Simulation summary

calcium hafnium zirconium nitride Ca$_3$Hf$_2$ZrN$_6$ in C2/m; WC (remark: doubtful: it includes the strain energy of another functional's geometry); energy of mixing from CaHfN2 and CaZrN2 in the R-3m structure: 0.590 meV/atom